Computed values

formula  space group  case  method  remark  p-projected spin magnetization within the atom's PAW sphere [electrons]
monoclinic HfO2  P2_1/c, No. 14  nearest-neighbor Sc_Hf–C_O pair, charge +1, spin 1, on the O site with 3 Hf at a mean 2.08 Å, about C1 symmetry, nucleus: O with 4 Hf at 2.16 to 2.29 Å, 2.65 Å from the atom with the most spin  HSE06 hybrid DFT  the ground state is unsure  0.018
monoclinic ZrO2  P21/c  Al on Zr's site next to Sc on Zr's site, charge -1, spin 1/2, about C1 symmetry, nucleus: O with 3 Zr at 2.05 to 2.19 Å, 2.77 Å from the atom with the most spin  HSE06 hybrid DFT  this charge is never the stable one  0.030
wurtzite AlN  P63mc  Ca on Al's site next to Zr on Al's site, charge +1, spin 1/2, about C1 symmetry, nucleus: N with 3 Al at 1.90 to 1.94 Å and 1 Ca at 2.19 Å, with the most spin  HSE06 hybrid DFT  -  0.493
alpha-Al2O3  -  nearest-neighbor Mg_Al–C_Al pair, charge +2, spin 1, about C1 symmetry, nucleus: O with 3 Al at 1.79 to 1.87 Å, 2.55 Å from the atom with the most spin  HSE06 hybrid DFT  -  0.051
monoclinic Ga2O3  -  nearest-neighbor Li_Ga–Fe_Ga pair, charge -2, spin 5/2, on the Ga site with 6 O at a mean 2.00 Å and the Ga site with 6 O at a mean 2.00 Å, about C1 symmetry, nucleus: O with 2 Ga at 1.82 to 1.84 Å and 1 Fe at 1.99 Å, 1.99 Å from the atom with the most spin  HSE06 hybrid DFT  -  0.068
bixbyite In2O3  Ia-3  vanadium (V, which isn't a vacancy) on In's site, charge 0, spin 1, on the In site with 6 O at a mean 2.19 Å, about C2 symmetry, nucleus: O with 1 V at 2.07 Å and 3 In at 2.17 to 2.25 Å, 2.07 Å from the atom with the most spin, mean of 2 alike  HSE06 hybrid DFT  -  -0.010
HfZrO4  Pc, No. 7  nearest-neighbor Ga_Hf–Al_Hf pair, polar orthorhombic phase, Hf and Zr in alternate (001) planes, charge -1, spin 1/2, about C1 symmetry, nucleus: O with 1 Al at 2.04 Å, 1 Hf at 2.05 Å, 1 Zr at 2.18 Å and 1 O at 2.23 Å, 2.23 Å from the atom with the most spin  HSE06 hybrid DFT  this charge is never the stable one  0.211